First-principles data

Au_4 on fully CH3-terminated Si(111) (one CH3 on each top Si atom), lowest-energy structure found, unreacted with the surface by rev-vdW-DF2 (remark: the same calculation in r2SCAN+rVV10 missed its lab check; may include a change of the surface itself; an atom lies within the surface; includes the cost of raising sunken adatoms to the surface; the intact adatom is only metastable; rests on an intact structure that is metastable against reacting with the surface) → binding energy per atom against isolated adatoms (positive if bound) 1.37 eV, energy to detach one atom as an isolated adatom 2.12 eV